Simulation summary

| Formula | System | Method | Remark | Initial-state energy relative to the neutral dangling bond, gas-phase H2 and a hole at the 4H-SiC valence-band maximum [eV] |
|---|---|---|---|---|
| a C dangling bond (backed by three Si) near the interface of SiO2 on the polar faces of 4H-SiC | 0.8 Å into the 4H-SiC from interface 2, the C face, (000-1), of 4H-SiC against SiO2, total charge +1, reaction: among the atoms of C-H + H on an anion, a step that breaks O-H and forms C-H | HISS | one path at one site in one model; the reactants have a lower arrangement; the same calculation in HSE06 missed its lab check | -3.28 |